Calculated properties

* intermetallic AuCu₃ (I4/mmm): PBEsol electronic density of states near the Fermi level (within about 0.2 eV) 0.287 states/eV per atom, average v_F 10.23 10⁵ m/s, ħω_p (directional average) 8.022 eV, Drude plasma frequency for light polarized in the basal plane 7.777 eV, bare c-axis plasma frequency ω_p,c 8.491 eV, directionally averaged resistivity–mean free path product 8.024 10⁻¹⁶ Ω m²